Na2Ge4O9 (C2) / hybrid DFT (HSE06) / theoretical VBM–CBM gap: 4.73 eV
Sr3Zr2O7 (I4/mmm) / hybrid DFT (HSE06) / theoretical VBM–CBM gap: 4.75 eV